Computed values

* Mo in Im-3m: LDA (VWN) N(E) within ~0.2 eV of EF 0.634 states/eV per atom, mean magnitude of the group velocity on the Fermi surface 7.826 10⁵ m/s
* LuY2Ni3Sb3 in P3m1, -1% uniaxial strain along [11-20]: GGA-PBE energy difference ΔE with respect to the unstrained lattice 0.942 meV per atom, uniaxial stress (+ tensile, − compressive) -1.399 GPa